DFT results

Nitrogen trapped by the copper vacancy in tetragonal CuAl₂ (copper dialuminide) in I4/mcm, tetragonal (N in 4-fold Al coordination) was studied in PBEsol on rescaled r2SCAN geometries (remark: not checked against measurements), where its binding energy of interstitial N to the vacancy (positive if they attract, without zero-point energy) equals 0.21 eV and its binding energy of interstitial N to the vacancy (positive if they attract, with zero-point energy from r2SCAN) equals 0.21 eV.